compound & case & method & remark & reaction energy (electronic) [eV] & free energy change of the reaction at 200 °C, 1 bar of each gas [eV] & free energy change of the reaction at 300 °C, 1 bar of each gas [eV] & free energy change of the reaction at 400 °C, 1 bar of each gas [eV] \\
\hline
reaction MoHCp(CO)3(g) + 5 H2O2(g) → Mo(s) + 5 CO2(g) + 3 CO(g) + 8 H2(g) & - & optB88-vdW//rev-vdW-DF2 & this method missed its lab check, putting depositions too far uphill & -10.78 & -18.22 & -19.44 & -20.67 \\
reaction Ru(acac)3(g) + 19/2 O3(g) → Ru(s) + 9 CO2(g) + 6 CO(g) + 21/2 H2O(g) & acac: acetylacetonate & rev-vdW-DF2 & this method missed its lab check, putting depositions too far uphill & -64.30 & -75.06 & -77.27 & -79.44 \\